amorphous hafnium silicon zirconium oxynitride (Hf$_{0.62}$Si$_{0.25}$Zr$_{0.13}$O$_{0.858}$N$_{0.761}$) by r²SCAN+rVV10 (remark: a learned potential made the glass) → material density 7.732 g/cc, modulus of elasticity in tension 154 GPa, average coordination number of the cations 5.45, average bond distance 2.062 Å, energy of formation -2.55 eV atom⁻¹
amorphous Zr$_{0.34}$La$_{0.32}$Hf$_{0.23}$Al$_{0.11}$O$_{1.78}$ by r²SCAN (remark: a learned potential made the glass) → low-frequency dielectric constant 20.8
amorphous Te$_{0.656}$Ge$_{0.2}$Se$_{0.144}$ by a learned potential → mass density ρ$_m$ 5.171 g/cc, number of atoms per unit volume 28.41 atoms/nm³, ⟨r⟩ 2.541
amorphous Si$_{0.75}$P$_{0.25}$O$_{2.12}$ by r²SCAN with HSE06's shift (remark: a learned potential made the glass) → theoretical optical gap E$_{opt}$ from Tauc extrapolation 7.96 eV, refractive index at 633 nm 1.470